Crystal  Symmetry  System  Theory  Remark  Result
the reaction Co(CH2CHCH2)(CO)3* → Co(CH2CHCH2)(CO)2* + CO* on Co(0001)  -  -  harmonic transition-state theory on optB88-vdW//rev-vdW-DF2  the same calculation in rev-vdW-DF2 missed its lab check on barriers; a ligand is bound by another atom than usual; it probably has a faster way to split; the saddle is mainly another motion than the bond's breaking  log10 of the forward rate constant in s⁻¹ (200 °C) 11.1; log10 of the forward rate constant in s⁻¹ (300 °C) 11.4; log10 of the forward rate constant in s⁻¹ (400 °C) 11.6
gaseous IrCp(vtms)(CO)⁻  -  doublet, anion of: carbonyl(cyclopentadienyl)(vinyltrimethylsilane)iridium  ωB97X-D3(BJ)  the ion is at best metastable  Hirshfeld charge on the Ir atom 0.12 e; Hirshfeld charge on the cyclopentadienyl ligand -0.47 e; Hirshfeld charge on the vinyltrimethylsilane ligand -0.40 e; Hirshfeld charge on the carbonyl ligand -0.25 e; Hirshfeld spin population on the Ir atom 0.48; Hirshfeld spin population on the cyclopentadienyl ligand 0.31
polar Pca2₁ phase of Hf$_{0.5}$Zr$_{0.5}$O$_{2}$ doped with N on 3.12% of anion sites and compensated by vacancies on 1.56% of O sites  -  (111) thin film, in-plane biaxial strain 0%, one Hf$_{16}$Zr$_{16}$O$_{61}$N$_{2}$ quasirandom supercell, homogeneous ferroelectric switching along the Pbcm path in which O²⁻ penetrates the cation planes  DFT-PBEsol  not checked against measurements  switching barrier 166.3 meV per formula unit; energy of the reversed state relative to the start, with the dopants left in place 16.6 meV per formula unit; spontaneous polarization (half the charge switched along c) 66.9 μC/cm²
pristine Cu$_{2}$O (111) facet  -  surface Cu atom (bonded to O, and to N of the adsorbate; 0.5 Å below the adsorbate-free surface's top heavy atom) beside intact adsorbed pyridine, adsorbate coverage of 0.81 per nm²  r2SCAN ΔSCF on r2SCAN+rVV10 geometries  its lab check passed, but had no case like this; another termination may be more stable; the surface is metastable, as it has a lower form; includes a rearrangement of the slab; less sure for a transition metal in a compound  core-level Cu 2p3/2 binding-energy shift (relative to the substrate's own line) 0.53 eV; initial-state part of the Cu 2p3/2 shift (relative to the substrate's own line) 0.23 eV; final-state (screening) part of the Cu 2p3/2 shift (relative to the substrate's own line) 0.30 eV
(110) face of bare tantalum  -  ordered monolayer of the alkyne C6H10 (R-C≡CH → RCC* + ½ H2, R = butyl), grafting density 4.35 molecules/nm², 1 per simulation cell  optB88-vdW on rev-vdW-DF2 geometries  not checked against measurements  reaction energy per molecule (from the uncoated surface and the gas, negative if favourable) -4.19 eV
Fe_4 on β-Si$_{3}$N$_{4}$(10$\bar{1}$0) (4.5 NH$_{2}$ nm⁻² and 4.5 NH nm⁻²)  -  -  r2SCAN+rVV10  this method missed its lab check; reactions weren't searched for, so a lower one may exist  energy of a form that breaks surface bonds, relative to the lowest intact form -1.15 eV
amorphous In-Ga-O with In:Ga = 1:2  -  metal atom (of those within 4 Å) whose 1s level changes most at an O vacancy (charge +2)  HSE06 on r2SCAN geometries  such values missed their lab check; a learned potential made the glass; some sites include a lasting rearrangement of the glass  size of the quadrupole coupling C_Q of ⁷¹Ga (mean over 21 sites where that is Ga) 29.5 MHz; size of the quadrupole coupling C_Q of ⁷¹Ga (lowest of 21 sites where that is Ga) 11.5 MHz; size of the quadrupole coupling C_Q of ⁷¹Ga (highest of 21 sites where that is Ga) 66.8 MHz; scatter (1σ) of the size of the quadrupole coupling C_Q of ⁷¹Ga (over 21 sites where that is Ga) 16.4 MHz; size of the quadrupole coupling C_Q of ⁷¹Ga (mean over the 3 sites where it's bonded to 3 O) 64.9 MHz; size of the quadrupole coupling C_Q of ⁷¹Ga (mean over the 16 sites where it's bonded to 4 O) 24.4 MHz
monoclinic gallium(III) oxide  -  (N$_{O}$ + Zn$_{Ga}$) complex, charge +3, spin 1/2, on the Ga site with 4 O at a mean 1.84 Å and the O site with 3 Ga at a mean 1.91 Å, about Cs symmetry, nucleus: Zn with 3 O at 1.85 to 1.92 Å, part of the defect, 2.35 Å from the atom with the most spin  PBEsol on HSE06 geometries  -  quadrupole coupling eQVzz/h of ⁶⁷Zn 56.3 MHz; net spin on the atom (in its Voronoi cell) 0.029 electrons
freestanding Hf$_{0.5}$Zr$_{0.5}$O$_{2}$ membrane with (011) faces and 8 cation layers, derived from the monoclinic P21/c polymorph  -  layered Hf/Zr ordering, 3 adsorbed NH$_{3}$ per face, 38 Å² surface cell  r2SCAN+rVV10  not checked against measurements; sensitive to the arrangement of H  mean cation Bader charge in cation layer 7 (counted from the face with the higher vacuum level) 2.66 e; mean cation Bader charge in cation layer 8 (counted from the face with the higher vacuum level) 2.64 e
polar orthorhombic (Pca21) HfO2 with Gd on 6.25% of the cation sites and compensating vacancies on 1.56% of the O sites  -  (001) film at -1% biaxial strain, one quasi-random Hf30Gd2O63 cell, uniform polarization reversal with oxygen crossing the cation planes, through Pbcm  HSE06 on r2SCAN+rVV10 geometries  4f levels left out  computed band gap (at the transition state) 4.89 eV
(101)-oriented alpha-cristobalite SiO$_{2}$ with 4.9 Q3 Si-OH surface sites per nm²  -  band of the wag of CH2 bonded to two C (mixed with the bend of CH bonded to two C and Ir; C-C stretch of CH2 bonded to two C; the higher in wavenumber of 2 such; one mode per cell) at the reacting site after the step O-H* + Ir(MeCp)(chd) → O-Ir(chd)* + MeCpH (chd = 1,3-cyclohexadiene), supercell cross-section 1.6 nm²  DFT-PBEsol  not checked against measurements; the product may have lower forms; rough, from few k-points  infrared intensity (per cell, summed over both in-plane directions) 5.7 km/mol
gas-phase reaction NbCl5(NMe3) → NbCl5 + NMe3  -  -  a collision-limit estimate on r2SCAN-D4//PBE0-D3(BJ)  not checked against measurements  log10 of an upper bound on the high-pressure rate constant in s⁻¹ (200 °C) 8.8; log10 of an upper bound on the high-pressure rate constant in s⁻¹ (300 °C) 10.4; log10 of an upper bound on the high-pressure rate constant in s⁻¹ (400 °C) 11.5
perovskite CaTiO$_{3}$:Mg (1 Mg_Ca per 8 f.u.)  -  relaxed to zero stress, space group Pm, pseudocubic lattice a ≤ b ≤ c  r2SCAN+rVV10  not checked against measurements; the perovskite cell's tilts and polarity may come from its cation order  mean bond angle at the anions that join octahedra 151.8 degrees; largest deviation of a cell angle from 90° 1.1 degrees
pristine AlN (10$\bar{1}$0) facet  -  Cl atom (bonded to 2 Al of the surface) of reacted TaCl5 (split into Cl4Ta (on Al and N) and Cl (on Al)), adsorbate coverage of 1.08 per nm²  HSE06 ΔSCF on r2SCAN+rVV10 geometries  not checked against measurements; other products may be lower  core-level Cl 2p3/2 binding-energy shift (relative to Cl bonded to Ta in gaseous TaCl5, a mean over 5 such atoms) -2.50 eV
Si$_{22}$C$_{22}$O$_{33}$H$_{66}$ supercell representing low-k OSG (SiCOH) with one terminal methyl per Si  -  reaction Si-CH3 + HBr → Si-Br + CH4 of one molecule with one Si-CH3 bond, for one 1.85 Å Si–C bond selected for low product energy, attacked Si coordinated by 2 O and 2 C, leaving C by 3 H and 1 Si, at 111°, 111° and 112° to the breaking bond  r2SCAN on r2SCAN+rVV10 geometries  not checked against measurements; the glass is a bond-switching model  energy of the molecule beside the bond before it reacts (relative to the free gas and the empty glass) -0.04 eV
zirconium orthosilicate (ZrSiO$_{4}$)  No. 141  V$_{Si}$ center, charge 0, spin 1, about C1 symmetry, nucleus: O with 1 O at 1.20 Å and 2 Zr at 2.46 to 2.68 Å, 1.2 Å from the atom with the most spin  r2SCAN on HSE06 geometries  a lower, rearranged state exists; the state is in doubt  quadrupole coupling eQVzz/h of ¹⁷O -10.4 MHz; net spin on the atom (in its Voronoi cell) 0.795 electrons
monoclinic hafnia  -  (C$_{O}$ + Y$_{Hf}$) complex, charge +2, spin 1/2, on the O site with 3 Hf at a mean 2.08 Å, about C1 symmetry, nucleus: Hf with 7 O at 2.09 to 2.20 Å, 2.92 Å from the atom with the most spin  DD-PBE0 on HSE06 geometries  -  net spin on the atom (in its Voronoi cell) 0.010 electrons
amorphous HfO$_{2}$/monolayer WSe$_{2}$ stack  -  W atom (bonded to 1 H at 2.05 Å and 5 Se at 2.50 to 2.53 Å; bonded to the added H; 3.1 Å into the monolayer WSe2 from the other interface) at a Se vacancy with added 2 H (charge +2; 1.3 Å into the monolayer WSe2 from the interface) in a stack  HSE06 ΔSCF on HSE06+D3(BJ) geometries  atoms' shifts narrowly missed their lab check; one small model of the interface  core-level W 4f binding-energy shift (relative to the mean line inside the monolayer WSe2 without the defect) 0.73 eV
non-crystalline In–Ga–Zn oxide with [In]:[Ga]:[Zn] = 2:1:3  -  In atom (with a share of the trapped electrons; neighbours O at 2.05, 2.20, 2.39 and 2.41 Å; nearest metal In at 2.88 Å; 1.31 Å from the defect) at an O vacancy (charge 0; the missing O was bonded to 2 In and 2 Zn; nearest metals In at 1.3 Å, Zn at 2.1 Å, In at 2.4 Å, Zn at 3.1 Å and Zn at 3.1 Å)  HSE06 on r2SCAN geometries  such values missed their lab check, which had only other elements; a learned potential made the glass; the sign means little, as η is near 1  quadrupole coupling C_Q of ¹¹⁵In -304 MHz; field-gradient asymmetry η 0.93
initially bare amorphous Al2O3, after replacing 14.4 O per nm² by S  -  1.11 nm² cell  r2SCAN+rVV10  a rebuilt layer, which a real surface needn't reach; one patch of a glass that a learned potential made; the slab may be too thin  mean Bader charge before the modification (lifted surface Al bonded to 4 S of the added atoms) 2.57 e; mean Bader charge after the modification (lifted surface Al bonded to 4 S of the added atoms) 2.38 e
zinc-blende boron nitride  -  (S$_{N}$ + Si$_{B}$) complex, lowest-energy configuration for each charge state  DD-r2SCAN  the pair may not be bound; not checked against measurements  relaxation volume (charge +1, Fermi level at the valence band top) 16.8 Å³; relaxation volume (charge +1, Fermi level at the conduction band bottom) 17.4 Å³; slope of the formation energy with tensile biaxial strain in the (001) plane (charge +1, Fermi level at the valence band top) -677 meV/%; slope of the formation energy with tensile strain under uniaxial stress along [110] (charge +1, Fermi level at the valence band top, minimum over orientations) -371 meV/%; slope of the formation energy with tensile strain under uniaxial stress along [110] (charge +1, Fermi level at the valence band top, maximum over orientations) -312 meV/%
hafnium diboride (HfB$_{2}$)  No. 191  Bi$_{B}$ center  optB86b-vdW on r2SCAN geometries  not checked against measurements; may not be converged with the cell's size  solution energy (against bulk Bi and bulk B) 11.38 eV
Si$_{4}$O$_{5}$N$_{2}$ on Si(001)  -  Si dangling bond (backed by three Si, a centre of the Pb family) with added SH near the interface, Si side of interface 1, d = 0.9 Å  HISS  one site in one model; shallow levels aren't counted; a lower structure may be missing  stable charge across the gap of Si 0.00 e
adsorbate-free RuAl(110)  -  ordered monolayer of the alcohol C18H38O (R-OH → RO* + ½ H2, R = octadecyl)  BEEF-vdW on rev-vdW-DF2 geometries  this kind of calculation missed its lab check; r2SCAN+rVV10's magnetism here may be an artefact  packing density with the lowest energy per molecule (out of 3.19, 3.99 and 5.32) 3.99 molecules/nm²
the reaction SiH2CH3* → CH3* + SiH2* on Si/Ti-terminated C54-TiSi2(131) (axes a < b < c)  -  -  optB88-vdW//rev-vdW-DF2  the same calculation in rev-vdW-DF2 missed its lab check; the saddle has no imaginary mode on a rigid slab  activation barrier from the adsorbed reactant 0.50 eV
nitrided SiO$_{2}$ film on the Si(110) substrate  -  Si atom (bonded to 1 O at 1.64 Å and 3 Si at 2.35 to 2.38 Å; bonded to the added O; 1.1 Å into the Si from the interface) at an N dangling bond (backed by two Si) with O in place of the N (charge 0; 0.1 Å into the amorphous SiO2 from the interface) in a stack  HSE06 ΔSCF  atoms' shifts narrowly missed their lab check; one small model of the interface; the frozen core made Si's shifts 12% too large in test molecules  core-level Si 2p binding-energy shift (relative to the same atom without the defect) 0.46 eV
the reaction H2O* → OH* + H* on Ru(0001) precovered with 2.0 CH2CHCHCH2 per nm²  -  1.02 nm² cell  harmonic transition-state theory on optB88-vdW//rev-vdW-DF2  the same calculation in rev-vdW-DF2 missed its lab check on clean surfaces' barriers; any barrier to entering the layer is left out  log10 of the reaction probability per collision from the gas (300 °C, if the layer doesn't block it) -3.2
wet-etch step in which aqueous OH⁻ and N(CH$_{3}$)$_{4}$⁺ together break the Si-O bond of the SiO$_{2}$ model Si(OH)F$_{2}$-OSi(OH)$_{3}$  -  explicit solvation by 3 extra waters, 1 molar etchant in preassociated form, associative channel  r2SCAN-D4/SMD//B3LYP-D4  this method missed its lab check  Gibbs energy barrier at 25 °C (largest rise from the reactants or any minimum reached first) 64.9 kJ/mol; log10 of the Eyring rate per bond in s⁻¹ (25 °C, 1 mol/L of preassociated etchant) 1.4
niobium diboride (NbB$_{2}$)  No. 191  V_B–F complex, F at a site neighboring 1 B  DFT-r2SCAN  the real crystal is probably full of vacancies, unlike this ideal one  vibrational energy ħω of F in the fixed host (lowest of three modes) 34 meV; vibrational energy ħω of F in the fixed host (middle of three modes) 46 meV; vibrational energy ħω of F in the fixed host (highest of three modes) 68 meV
O-deficient, Ba-doped monoclinic Hf$_{0.25}$Zr$_{0.75}$O$_{2}$ (P21/c), 3.12% of cation sites holding Ba and 1.56% of O sites empty for charge neutrality  -  σ = 0, single SQS configuration, Zr$_{24}$Hf$_{7}$BaO$_{63}$  DFT-HSE06  not checked against measurements  shortest edge of the pseudocubic cell 5.148 Å; middle edge of the pseudocubic cell 5.223 Å; longest edge of the pseudocubic cell 5.324 Å
bixbyite In2O3  Ia-3  Cl on O's site, charge +1, C1 symmetry, atom: the defect's Cl, with 4 In and 4 O as neighbours  DFT-r2SCAN  -  single-atom (Einstein) wavenumber (stiffest axis, with all other atoms held) 377 cm-1; single-atom (Einstein) wavenumber (middle axis, with all other atoms held) 233 cm-1; single-atom (Einstein) wavenumber (softest axis, with all other atoms held) 217 cm-1
bare Re(0001)  -  ordered monolayer of the amine C6H7N (R-NH2 → RNH2*, R = phenyl), 3.81 molecules per nm², 2 per cell  rev-vdW-DF2  this kind of calculation missed its lab check; such tilts were far too large; not every molecule is bonded to the surface; a ring has leant over, and binds through its carbons  mean tilt of the tails from the surface normal 70 degrees